HSE06@PBE run on TlPbI3 (space group Cmcm) finished: computed band-gap energy = 2.73 eV [measured: band gap 2.3 eV (indirect)]